DFT (PBEsol) gives the Au solute atom at the (0001) surface of ruthenium (P6_3/mmc, hexagonal) (unreconstructed, with the B step (close-packed, with a triangular microfacet), on the vicinal (01-19) surface with terraces 10.5 Å wide on average, between A and B steps in turn, one Au per 8.1 Å of step, with Au attached to the step as an adatom) (remark: converged only to about 0.04 eV) a work function change relative to the clean surface of 0.03 eV.
r2SCAN on r2SCAN+rVV10 geometries predicts that the adsorbed product of the step O-Hf(MeCp)2(OMe)* + NH3 → O-Hf(MeCp)2(NH2)* + MeOH (earlier: Hf(MeCp)2Me(OMe) binds at O-H and loses Me as CH4) on (101) face of alpha-cristobalite SiO2 carrying 4.9 hydroxyls per square nanometre as single silanols (coverage 0.61 per nm²) (remark: the product may have lower forms) has an adsorption-induced vacuum level shift ΔE_vac (relative to the surface without adsorbate) of -0.89 eV.
HSE06 on r2SCAN geometries gives a Zn atom (bonded to 4 O and 1 H; to 4 O without the defect; 1.82 Å from the defect) at interstitial H (charge -1; as H on metal; nearest metals Ga at 1.6 Å, Zn at 1.8 Å, Zn at 2.9 Å, Ga at 3.1 Å and Zn at 3.5 Å) in amorphous InGaZnO4 (remark: such values missed their lab check; a learned potential made the glass; usually not the lowest form at this charge; includes a lasting rearrangement of the glass; the sign means little, as η is near 1) a QCC C_Q for Zn-67 of -13.0 MHz.
HSE06 (relaxed in HSE06) gives substitutional F on the O site in amorphous Ga-Zn-O (Ga:Zn = 1:5) (at an O site originally bonded to Ga at 1.81 Å, Zn at 1.86 Å, Zn at 1.92 Å, Fermi level at the conduction band minimum, against ½F2 and ½O2) (remark: a learned potential made the glass; not checked against measurements; one site in one model; the ion has left its site, so it's more like an interstitial near a neutral vacancy) a charged-state formation energy (q = -1) of -0.12 eV.
transition-state theory on HSE06-D3(BJ)//r2SCAN+rVV10 gives the reaction Ru(C5H5)(C5H4)* + H2 → RuH(C5H4)* + CpH on Cu2O(100) with 5.6 bridging OH per nm² (a model of copper's native oxide), carrying the product of RuCp2 → C10H9Ru* + H* (by C-H scission, and then H2O leaves to the gas, taking the surface's OH with it) (1.43 nm² cell, gas at 10 Pa) (remark: not checked against measurements; its electronic state is in doubt; the precursor's own reaction is doubtful) a log10(r_net / s⁻¹) per site at 150 °C, competing reactions neglected of -24.9, a log10(r_net / s⁻¹) per site at 250 °C, competing reactions neglected of -18.6, a log10(r_net / s⁻¹) per site at 350 °C, competing reactions neglected of -14.5 and a log10(r_net / s⁻¹) per site at 450 °C, competing reactions neglected of -11.5.
transition-state theory on optB88-vdW//r2SCAN+rVV10 predicts that the reaction butanal → C4H8O* (in which the surface's Si-N bond parts) on amorphous Si3N4, surface groups: 4.3 NH2/nm² + 4.3 NH/nm² (1.16 nm² cell, gas at 10 Pa) (remark: r2SCAN+rVV10 missed its lab check on sticking probabilities; its edge-sharing tetrahedra may be unusually reactive; one patch of a glass that a learned potential made; the slab has a lower form) has an Arrhenius activation energy of the reaction from the adsorbed state at 250 °C of 0.90 eV, a lg(k/s⁻¹) for the reaction starting from the adsorbed state, 250 °C of 2.5, a log10 of the backward rate constant (s⁻¹) at 250 °C of -2.4 and a base-10 logarithm of the per-site forward rate in s⁻¹ at 250 °C, assuming no reverse reaction of -3.5.
DFT (r2SCAN) predicts that an O atom (bonded to 1 Ga and 2 Zn; 3.17 Å from the defect) at an O vacancy (charge 0; the missing O was bonded to 1 Ga and 2 Zn; nearest metals Ga at 1.6 Å, Zn at 1.7 Å, Zn at 1.8 Å, In at 3.0 Å and Ga at 3.4 Å) in amorphous mixed oxide of indium, gallium and zinc in the atomic proportions 5:1:3 (remark: not checked against measurements; a learned potential made the glass; with the core hole its sign may differ) has an initial-state O 1s core-level binding energy shift relative to the O average in the defect-free film of -0.04 eV and an initial-state O 1s core-level binding energy shift relative to the same atom in the defect-free structure of -0.03 eV.
DFT (r2SCAN) gives 1.56 at.% Sb-substituted Si (Fd-3m, impurity density 7.7×10²⁰ cm⁻³) (periodic array of neutral dopants, at the undoped r2SCAN lattice, no spin-orbit coupling) (remark: not checked against measurements) a Fermi level relative to the conduction band minimum of 0.231 eV.
r2SCAN+rVV10 gives SF6 adsorbed on 4H-SiC(0001), with one H on each top Si atom (coverage 1.02 per nm², intact) a Bader charge on the adsorbate (net, positive for electron loss) of -0.02 e and an adsorption-induced vacuum level shift of -0.03 eV.
r2SCAN+rVV10 predicts that Hf(NMe2)4 adsorbed on fluorinated rutile TiO2(110), with 5.2 terminal F and 5.2 bridging F per nm² (coverage 0.87 per nm², intact) (remark: not checked against measurements; the gap nearly closes, so it's sensitive to the cell and method; depends on the slab's thickness; the surface is metastable, as it has a lower form; at best metastable, as a reacted form is lower in r2SCAN+rVV10) has an adsorption energy E_ads (negative = exothermic) of -2.85 eV.
DFT (r2SCAN) predicts that Li_C in diamond (carbon) (neutral, 3 unpaired electrons) (remark: rough, as an atom is too loosely held to be harmonic) has a smallest eigenvalue of the on-site force-constant matrix of Li of 12.1 eV/Å², an on-site force constant of Li along the intermediate principal axis of 12.1 eV/Å² and a maximum principal value of the onsite force-constant tensor Φii of the lithium atom of 16.3 eV/Å².
rev-vdW-DF2//r2SCAN+rVV10 predicts that trisilylamine adsorbed on bare MgO(100) (coverage 0.71 per nm², reacted: 2 of its Si on 1 O, its N on 1 Mg, 3 of its H on 1 Mg, rearranged, and in the adsorbate 1 Si-H bond opened and 1 Si-H bond formed) (remark: not checked against measurements; other products may be lower) has a reactive chemisorption energy, gas-phase reference (negative = exothermic) of -1.01 eV.
ωB97X-D3(BJ) gives gaseous Rh(Me-amd)(C2H4)2⁺ (doublet, cation of: (N,N'-dimethylacetamidinato)bis(ethylene)rhodium) a distance from the Rh centre to the nearest ligand N atom of 1.996 Å, a longest Rh(center)–N(ligand) distance of 2.003 Å, a distance from the Rh centre to the nearest ligand C atom of 2.218 Å, a longest Rh(center)–C(ligand) distance of 2.227 Å, a C2H4-Rh-C2H4 angle of 95 degrees and a smallest C2H4-Rh-N angle of 100 degrees.
r2SCAN on r2SCAN+rVV10 geometries gives 2H-MoSe2:As (P63/mmc, [As] = 3.2×10²⁰ cm⁻³, 1% of Se sites) (bulk layered crystal, periodic array of neutral dopants, at the undoped r2SCAN+rVV10 lattice, no spin-orbit coupling) (remark: the same calculation in HSE06 missed its lab check) a calculated ΔEg (undoped host, same hole density, jellium background) of 0.004 eV, an optical effective mass m*_opt of the dopant-free host with as many holes and a uniform neutralizing background of 0.963 m_0 and an unscreened plasma energy of the pristine host with as many holes and a uniform compensating background charge of 0.680 eV.
r2SCAN+rVV10 gives the etch step *Ga + *OH + HF(g) + HF(g) → *Ga-F + HF(g) + H2O(g) (HF turning OH into H2O, with a second HF as the proton's relay) on GaAs(110), with one OH on each top Ga and one H on each top As (1.35 nm² cell) (remark: the surface is metastable, as it has a lower form) a length of the Ga–F bond formed in the reaction, in the product geometry of 1.79 Å.
transition-state theory on r2SCAN+rVV10 predicts that the reaction AlEt3 → AlEt2* + Et* (AlEt3 = triethylaluminium) on clean W(110) (1.13 nm² cell, gas at 10 Pa) (remark: this method missed its lab check on sticking probabilities; a lower path may exist; a lower, reacted state exists; the saddle may be that of another motion) has a log10(r_net / s⁻¹) per site at 150 °C, competing reactions neglected of 4.4, a log10(r_net / s⁻¹) per site at 250 °C, competing reactions neglected of 4.3, a log10(r_net / s⁻¹) per site at 350 °C, competing reactions neglected of 4.3 and a log10(r_net / s⁻¹) per site at 450 °C, competing reactions neglected of 4.2.
rev-vdW-DF2//r2SCAN+rVV10 gives HfCl4 adsorbed on a full inhibitor layer of acetic acid (bound by AcOH → C2H3O2* + ½ H2; 6.7 per nm²) on bare Cu(111) (1.48 nm² cell) (remark: not checked against measurements; the inhibitors move aside, over an unknown barrier) an energy change on adsorption of the intact molecule (negative if bound) of -0.76 eV.
DFT (r2SCAN) gives V_O + H near the interface of a-Al2O3 on a-InGaZn4O7 (0.7 Å into the amorphous Al2O3 from interface 1) (remark: one site in one model; includes a wider rearrangement of the stack; a lower structure may be missing; the passivant doesn't stay bonded at the defect; its depth differs with its charge; not checked against measurements) an energy required to remove the H atom to a free neutral atom at fixed defect charge +2 of 0.93 eV, a detachment energy of hydrogen as a free atom when the Fermi level lies at the valence band edge of amorphous InGaZn4O7 of 4.68 eV, an E_bind of H (isolated-atom reference, positive = stable against loss of the atom), EF at mid-gap of amorphous InGaZn4O7 of 4.02 eV and an E_bind of H (isolated-atom reference, positive = stable against loss of the atom), EF at the amorphous InGaZn4O7 CBM of 3.36 eV.
r2SCAN + Landauer transport predicts that Ag substituting for Al at the (101)[010] symmetric tilt grain boundary in θ-CuAl2 (1.08 solute atoms per nm²) (remark: this method missed its lab check on pure metals' clean boundaries; a lower structure of the clean boundary exists; may not be converged) has a segregation-induced change in GB specific resistance of -0.022 fΩ m², a RA of 0.647 fΩ m², an average electron reflection coefficient of 38.7 % and a Landauer conductance divided by cross-sectional area of 0.5985 ×10¹⁵ S/m².
r2SCAN+rVV10 predicts that a freestanding ZrO2 membrane with (-111) faces and 8 cation layers, derived from the monoclinic P21/c polymorph (with 4 H2O taken up on each face per 44 Å² cell) (remark: the same calculation in HSE06 missed its lab check; some molecules are loosely bound and turn easily; sensitive to the arrangement of H; the k-mesh can miss a band edge) has a bulk-referenced ionization potential on the side with the higher vacuum level of 5.64 eV and an ionisation potential from the bulk valence band maximum at the lower-vacuum-level face of 5.58 eV.
rev-vdW-DF2 on r2SCAN+rVV10 geometries predicts that one Na atom on free-standing monolayer 1H-MoS2 with one S vacancy in the upper face, at 4% biaxial tension (remark: the same calculation in r2SCAN+rVV10 missed its lab check) has a −ΔE_ads at the most stable site, relative to the free atom of 2.37 eV, a transition-state energy for penetration relative to the free atom of 2.54 eV, a ΔE at the most stable site, relative to an adatom on the defect-free sheet of -0.58 eV and an energy change from an adatom on the pristine sheet to the transition state for crossing the sheet of 4.33 eV.
r2SCAN with a full core hole gives an O atom (neighbours Ga at 1.78 Å (which has 4 O), Ga at 1.78 Å (4 O); 3.63 Å from the defect) at an O vacancy (charge 0; the missing O was bonded to 3 Ga; nearest metals Ga at 1.3 Å, Ga at 1.7 Å, Ga at 2.4 Å, Ga at 3.3 Å and Ga at 3.7 Å) in amorphous form of Ga2O3 (remark: such values missed their lab check; a learned potential made the glass) an O K-edge absorption onset shift relative to the same atom without the defect of -1.22 eV and an O K-edge absorption centroid shift relative to the same atom without the defect of -0.14 eV.
r2SCAN+rVV10 gives wurtzite Al0.67Sc0.33N with 2.08% Si on the cation sublattice and 2.08% C on the anion sublattice (stress-free, one quasi-random Al31Sc16SiCN47 cell) a mean atomic charge of Al from Bader analysis of 2.49 e, a mean atomic charge of Sc from Bader analysis of 1.88 e, a mean atomic charge of Si from Bader analysis of 3.07 e, a mean atomic charge of N from Bader analysis of -2.29 e and a mean atomic charge of C from Bader analysis of -2.62 e.
r2SCAN + a Boltzmann size-effect model gives ThCr2Si2-type YIr2Si2 (averaged over orientations, single crystal with fully diffuse surfaces) (remark: not checked against measurements; its bulk resistivity comes from a calculation that missed its lab check) a 295 K resistivity of a 5 nm-thick film of 39.2 μΩ·cm, a 295 K resistivity of a 10 nm-thick film of 30.1 μΩ·cm, a 295 K resistivity of a 20 nm-thick film of 25.0 μΩ·cm and a 295 K resistivity of a 50 nm-thick film of 22.0 μΩ·cm.